## TiCl₄(ads) + AlH₃(ads) → AlH₃Cl(ads) + TiCl₃(ads) on Al-terminated γ-TiAl(110)
harmonic transition-state theory on RPBE//rev-vdW-DF2 results
common logarithm of the rate constant of the forward reaction in s⁻¹ per site, at 200 °C and unit coverages: 7.0
common logarithm of the rate constant of the forward reaction in s⁻¹ per site, at 300 °C and unit coverages: 7.9
common logarithm of the rate constant of the forward reaction in s⁻¹ per site, at 400 °C and unit coverages: 8.6

## clean Mo(110), reaction [C4H9S]* + MoOF4 → F* + [C4H9S]MoOF3* at a full inhibitor layer of butanethiol (bound by BuSH → C4H9S* + ½ H2; 5.9 per nm²), less one molecule per cell,, 1.54 nm² cell
optB88-vdW//r2SCAN+rVV10 results
remark: not checked against measurements; a structure isn't fully relaxed; from a constrained structure, not a true saddle; its electronic state is in doubt; the top may be a constrained point on the way into the layer
E_TS relative to the separated reactants: -1.40 eV

## 4H-silicon carbide, Mn replacing Si, 4H polytype, charge +1, spin 1, on the hexagonal site of Si, about C3v symmetry, nucleus: Si with 4 C at 1.87 to 1.90 Å, 3.11 Å from the atom with the most spin, mean of 3 alike
r2SCAN on HSE06 geometries results
remark: may be spin-contaminated; the isotropic part lacks core polarization
²⁹Si isotropic hyperfine coupling constant: -9.10 MHz
silicon-29 dipolar hyperfine coupling constant (A∥ − A_iso)/2: -1.09 MHz

## *CH₃C + *O → *CH₂C + *OH on W(110)
RPBE//rev-vdW-DF2 results
remark: not checked against measurements
ΔE_rxn (species adsorbed separately): 1.42 eV

## Pca2_1 Hf₀.₅Zr₀.₅O₂ (001) slab in vacuum (6 cation layers), polar axis c, Hf and Zr in alternate planes, at +3% biaxial strain, bare, faces named by its polarization as cut
r2SCAN+rVV10 results
remark: not checked against measurements; the film left that phase as it relaxed, and what it became depends on the search
(E_slab − N·E_bulk)/(2A), with E_bulk at the same strain as the slab: 1.652 J m⁻²
energy difference ΔE relative to the undeformed monoclinic (P21/c) bulk crystal: 602.4 meV per cation
vacuum level step across the film (positive-polarization side minus negative-polarization side): 0.00 eV

## InGaZnO₄ quenched into the amorphous state at 3 K ps⁻¹, O atom (bonded to 2 Ga; to 2 Ga and 1 Zn without the defect; 1.49 Å from the defect) at interstitial H (charge +1; as a hydroxyl; nearest metals Ga at 2.5 Å, Ga at 2.6 Å, In at 2.6 Å, In at 2.7 Å and In at 2.7 Å)
LAK on r2SCAN geometries results
remark: such values missed their lab check; a learned potential made the glass; the sign means little, as η is near 1
¹⁷O NMR quadrupolar coupling parameter C_Q: 3.26 MHz

## titanium trialuminide (TiAl₃) (space group No. 139), W replacing Al, the lowest of the inequivalent sites
DFT-r2SCAN results
q_Bader(W): -1.72 e
magnetic moment on the W atom: 0.0 μ_B
relaxation volume ΔV_rel: -0.4 Å³
closest W-Ti contact: 2.73 Å
closest W-Al contact: 2.84 Å

## gaseous Rh(C5Me5)(C2H4), name: (ethylene)(pentamethylcyclopentadienyl)rhodium
ωB97X-D3(BJ) results
Hirshfeld charge of the rhodium atom: 0.29 e
Hirshfeld charge on the pentamethylcyclopentadienyl ligand: -0.04 e
stockholder (Hirshfeld) charge on the coordinated ethene: -0.26 e